Calculated properties

At the rev-vdW-DF2 level, AlI3 adsorbed on an Al/Ni-terminated NiAl(110) slab already carrying 2.4 dmap per nm² (1.64 nm² cell, dmap: 1-dimethylamino-2-propoxide) (remark: it may split as it lands; the layer has a lower arrangement that the search missed) shows a minimum adsorbate–surface Al–Ni distance of 2.33 Å, a shortest bond from adsorbate Al to surface Al of 2.95 Å, a minimum adsorbate–surface I–Ni distance of 2.70 Å, a minimum adsorbate–surface I–Al distance of 2.97 Å and a length of the longest Al-I bond within the adsorbed species of 2.79 Å.